First-principles data

NiPt3S4 in Fmmm by PBEsol+DMFT => largest lasting moment of a d shell in the paramagnet 0.247 μB, largest instantaneous moment of a d shell 0.985 μB, mass enhancement of the quasiparticles 1.255
MgTi3Fe8 in R3m by PBEsol+DMFT => largest lasting moment of a d shell in the paramagnet 1.016 μB, largest instantaneous moment of a d shell 2.042 μB, mass enhancement of the quasiparticles 2.366